LaCo2GaN (Cmcm)
functional: DFT-r2SCAN
Co quadrupolar coupling constant C<sub>Q</sub> (absolute value): 36.7 MHz
Co NQR frequency ν<sub>NQR</sub> (highest line): 7.83 MHz
Ga-site V<sub>zz</sub>: 5.74 ×10²¹ V/m²
gallium electric field gradient (EFG) asymmetry parameter: 0.19
Ga quadrupolar coupling constant C<sub>Q</sub> (absolute value): 23.7 MHz
Ga NQR frequency ν<sub>NQR</sub> (highest line): 11.9 MHz

RbLiGaI3 (P21/m)
functional: r2SCAN+rVV10
Li quadrupolar coupling constant C<sub>Q</sub> (absolute value): 0.038 MHz
Li NQR frequency ν<sub>NQR</sub> (highest line): 0.021 MHz
Ga-site V<sub>zz</sub>: -0.93 ×10²¹ V/m²
gallium electric field gradient (EFG) asymmetry parameter: 0.34
Ga quadrupolar coupling constant C<sub>Q</sub> (absolute value): 3.85 MHz
Ga NQR frequency ν<sub>NQR</sub> (highest line): 1.96 MHz

Cu<sub>2</sub>La<sub>2</sub>I (P-6m2, no. 187)
functional: r2SCAN+rVV10
I quadrupolar coupling constant C<sub>Q</sub> (absolute value): 136 MHz
I NQR frequency ν<sub>NQR</sub> (highest line): 40.8 MHz

Zr2PdPtCu2In2 (P-4m2)
functional: DFT-r2SCAN
Pd quadrupolar coupling constant C<sub>Q</sub> (absolute value): 3.28 MHz
Pd NQR frequency ν<sub>NQR</sub> (highest line): 0.985 MHz
In-site V<sub>zz</sub>: -0.66 ×10²¹ V/m²
indium electric field gradient (EFG) asymmetry parameter: 0.97
In quadrupolar coupling constant C<sub>Q</sub> (absolute value): 12.2 MHz
In NQR frequency ν<sub>NQR</sub> (highest line): 1.87 MHz

FeCl<sub>2</sub>·2H<sub>2</sub>O (C2/m, no. 12)
functional: r2SCAN+U+rVV10
Cl quadrupolar coupling constant C<sub>Q</sub> (absolute value): 7.17 MHz
Cl NQR frequency ν<sub>NQR</sub> (highest line): 3.99 MHz

TiNi2Cu (Pmmn)
functional: DFT-r2SCAN
Ni quadrupolar coupling constant C<sub>Q</sub> (absolute value): 2.91 MHz
Ni NQR frequency ν<sub>NQR</sub> (highest line): 1.49 MHz
Cu-site V<sub>zz</sub>: 4.32 ×10²¹ V/m²
copper electric field gradient (EFG) asymmetry parameter: 0.13
Cu quadrupolar coupling constant C<sub>Q</sub> (absolute value): 23.0 MHz
Cu NQR frequency ν<sub>NQR</sub> (highest line): 11.5 MHz

GaMn<sub>4</sub>Ti (C2/m, no. 12)
functional: DFT-r2SCAN
Ga quadrupolar coupling constant C<sub>Q</sub> (absolute value): 10.9 MHz
Ga NQR frequency ν<sub>NQR</sub> (highest line): 5.76 MHz

CoTiZr (P2<sub>1</sub>/m, no. 11)
functional: DFT-r2SCAN
Ti quadrupolar coupling constant C<sub>Q</sub> (absolute value): 12.8 MHz
Ti NQR frequency ν<sub>NQR</sub> (highest line): 2.74 MHz
Co-site V<sub>zz</sub>: -3.35 ×10²¹ V/m²
cobalt electric field gradient (EFG) asymmetry parameter: 0.56
Co quadrupolar coupling constant C<sub>Q</sub> (absolute value): 34.1 MHz
Co NQR frequency ν<sub>NQR</sub> (highest line): 7.06 MHz

NpLi<sub>2</sub>Rb<sub>2</sub>Se<sub>4</sub> (C2/m, no. 12)
functional: r2SCAN+rVV10
Li quadrupolar coupling constant C<sub>Q</sub> (absolute value): 0.037 MHz
Li NQR frequency ν<sub>NQR</sub> (highest line): 0.019 MHz

Ga<sub>2</sub>PtRu (P4/mmm, no. 123)
functional: DFT-r2SCAN
Ga quadrupolar coupling constant C<sub>Q</sub> (absolute value): 7.75 MHz
Ga NQR frequency ν<sub>NQR</sub> (highest line): 3.88 MHz

Pu<sub>2</sub>MnCuO<sub>8</sub> (Cmmm, no. 65)
functional: r2SCAN+U
Mn quadrupolar coupling constant C<sub>Q</sub> (absolute value): 28.8 MHz
Mn NQR frequency ν<sub>NQR</sub> (highest line): 8.32 MHz

Ir<sub>2</sub>NbMg (P4/mmm, no. 123)
functional: DFT-r2SCAN
Nb quadrupolar coupling constant C<sub>Q</sub> (absolute value): 7.22 MHz
Nb NQR frequency ν<sub>NQR</sub> (highest line): 1.20 MHz

TaInOI<sub>4</sub> (C2, no. 5)
functional: r2SCAN+rVV10
Ta quadrupolar coupling constant C<sub>Q</sub> (absolute value): 4985 MHz
Ta NQR frequency ν<sub>NQR</sub> (highest line): 1068 MHz
O-site V<sub>zz</sub>: -1.18 ×10²¹ V/m²
oxygen electric field gradient (EFG) asymmetry parameter: 0.07
O quadrupolar coupling constant C<sub>Q</sub> (absolute value): 0.729 MHz
O NQR frequency ν<sub>NQR</sub> (highest line): 0.219 MHz

RuSc<sub>2</sub>Si<sub>2</sub> (P4/mbm, no. 127)
functional: DFT-r2SCAN
Ru quadrupolar coupling constant C<sub>Q</sub> (absolute value): 90.3 MHz
Ru NQR frequency ν<sub>NQR</sub> (highest line): 27.1 MHz
Si-site V<sub>zz</sub>: 2.13 ×10²¹ V/m²
silicon electric field gradient (EFG) asymmetry parameter: 0.02

Sn<sub>2</sub>TlSbO<sub>8</sub> (Cmmm, no. 65)
functional: DFT-r2SCAN
Sb quadrupolar coupling constant C<sub>Q</sub> (absolute value): 101 MHz
Sb NQR frequency ν<sub>NQR</sub> (highest line): 30.2 MHz

TiGeSe<sub>4</sub> (Cmc2<sub>1</sub>, no. 36)
functional: r2SCAN+rVV10
Ge quadrupolar coupling constant C<sub>Q</sub> (absolute value): 59.9 MHz
Ge NQR frequency ν<sub>NQR</sub> (highest line): 9.95 MHz

InZrNi<sub>2</sub> (Pmma, no. 51)
functional: DFT-r2SCAN
In quadrupolar coupling constant C<sub>Q</sub> (absolute value): 117 MHz
In NQR frequency ν<sub>NQR</sub> (highest line): 19.4 MHz

C<sub>7</sub>H<sub>8</sub>ClCuN<sub>3</sub>O<sub>2</sub> (P-1, no. 2)
functional: r2SCAN+rVV10
Cl quadrupolar coupling constant C<sub>Q</sub> (absolute value): 19.5 MHz
Cl NQR frequency ν<sub>NQR</sub> (highest line): 10.6 MHz

Au<sub>3</sub>BaAs (I4mm, no. 107)
functional: DFT-r2SCAN
As quadrupolar coupling constant C<sub>Q</sub> (absolute value): 55.2 MHz
As NQR frequency ν<sub>NQR</sub> (highest line): 27.6 MHz

RuCuLiF<sub>6</sub> (Pc, no. 7)
functional: DFT-r2SCAN
Cu quadrupolar coupling constant C<sub>Q</sub> (absolute value): 101 MHz
Cu NQR frequency ν<sub>NQR</sub> (highest line): 50.6 MHz
Ru-site V<sub>zz</sub>: -16.7 ×10²¹ V/m²
ruthenium electric field gradient (EFG) asymmetry parameter: 0.22
Ru quadrupolar coupling constant C<sub>Q</sub> (absolute value): 186 MHz
Ru NQR frequency ν<sub>NQR</sub> (highest line): 55.3 MHz

SnFeCaSrO<sub>6</sub> (F-43m, no. 216)
functional: r2SCAN+U
O quadrupolar coupling constant C<sub>Q</sub> (absolute value): 6.68 MHz
O NQR frequency ν<sub>NQR</sub> (highest line): 2.00 MHz

Co<sub>2</sub>TiMg<sub>3</sub> (Fd-3m, no. 227)
functional: DFT-r2SCAN
Ti quadrupolar coupling constant C<sub>Q</sub> (absolute value): 16.9 MHz
Ti NQR frequency ν<sub>NQR</sub> (highest line): 3.61 MHz
Co-site V<sub>zz</sub>: 0.66 ×10²¹ V/m²
cobalt electric field gradient (EFG) asymmetry parameter: 0.00
Co quadrupolar coupling constant C<sub>Q</sub> (absolute value): 6.75 MHz
Co NQR frequency ν<sub>NQR</sub> (highest line): 1.45 MHz

Al<sub>4</sub>GaV<sub>4</sub> (I4/mmm, no. 139)
functional: DFT-r2SCAN
Ga quadrupolar coupling constant C<sub>Q</sub> (absolute value): 20.2 MHz
Ga NQR frequency ν<sub>NQR</sub> (highest line): 10.1 MHz
Al-site V<sub>zz</sub>: -1.90 ×10²¹ V/m²
aluminum electric field gradient (EFG) asymmetry parameter: 0.61
Al quadrupolar coupling constant C<sub>Q</sub> (absolute value): 6.72 MHz
Al NQR frequency ν<sub>NQR</sub> (highest line): 1.90 MHz

ZrCr2CP (Cmcm)
functional: DFT-r2SCAN
Cr quadrupolar coupling constant C<sub>Q</sub> (absolute value): 9.58 MHz
Cr NQR frequency ν<sub>NQR</sub> (highest line): 5.02 MHz
C-site V<sub>zz</sub>: -3.15 ×10²¹ V/m²
carbon electric field gradient (EFG) asymmetry parameter: 0.32
P-site V<sub>zz</sub>: 3.73 ×10²¹ V/m²
phosphorus electric field gradient (EFG) asymmetry parameter: 0.05

Hf2MoAl (P4/mmm)
functional: DFT-r2SCAN
Mo quadrupolar coupling constant C<sub>Q</sub> (absolute value): 4.12 MHz
Mo NQR frequency ν<sub>NQR</sub> (highest line): 1.24 MHz
Al-site V<sub>zz</sub>: -1.03 ×10²¹ V/m²
aluminum electric field gradient (EFG) asymmetry parameter: 0.00
Al quadrupolar coupling constant C<sub>Q</sub> (absolute value): 3.64 MHz
Al NQR frequency ν<sub>NQR</sub> (highest line): 1.09 MHz

Mo<sub>2</sub>CaBa<sub>3</sub>O<sub>9</sub> (C2, no. 5)
functional: r2SCAN+U
Mo quadrupolar coupling constant C<sub>Q</sub> (absolute value): 2.65 MHz
Mo NQR frequency ν<sub>NQR</sub> (highest line): 0.714 MHz

Zn<sub>3</sub>Zr<sub>3</sub>N (Fd-3m, no. 227)
functional: DFT-r2SCAN
N quadrupolar coupling constant C<sub>Q</sub> (absolute value): 0.276 MHz
N NQR frequency ν<sub>NQR</sub> (highest line): 0.207 MHz

CuNiLaCa (Amm2, no. 38)
functional: DFT-r2SCAN
La quadrupolar coupling constant C<sub>Q</sub> (absolute value): 20.8 MHz
La NQR frequency ν<sub>NQR</sub> (highest line): 4.36 MHz
Ni-site V<sub>zz</sub>: 4.27 ×10²¹ V/m²
nickel electric field gradient (EFG) asymmetry parameter: 0.68
Ni quadrupolar coupling constant C<sub>Q</sub> (absolute value): 16.7 MHz
Ni NQR frequency ν<sub>NQR</sub> (highest line): 8.99 MHz

HgCaBr<sub>2</sub> (R-3m, no. 166)
functional: r2SCAN+rVV10
Br quadrupolar coupling constant C<sub>Q</sub> (absolute value): 6.84 MHz
Br NQR frequency ν<sub>NQR</sub> (highest line): 3.42 MHz

Au<sub>6</sub>MgGe<sub>2</sub> (C2/m, no. 12)
functional: DFT-r2SCAN
Ge quadrupolar coupling constant C<sub>Q</sub> (absolute value): 26.9 MHz
Ge NQR frequency ν<sub>NQR</sub> (highest line): 4.48 MHz

PaNaRbS<sub>3</sub> (P2<sub>1</sub>/m, no. 11)
functional: r2SCAN+rVV10
Na quadrupolar coupling constant C<sub>Q</sub> (absolute value): 1.30 MHz
Na NQR frequency ν<sub>NQR</sub> (highest line): 0.684 MHz

Sc<sub>8</sub>SbAs<sub>3</sub>Te<sub>4</sub> (R-3m, no. 166)
functional: DFT-r2SCAN
As quadrupolar coupling constant C<sub>Q</sub> (absolute value): 3.46 MHz
As NQR frequency ν<sub>NQR</sub> (highest line): 1.75 MHz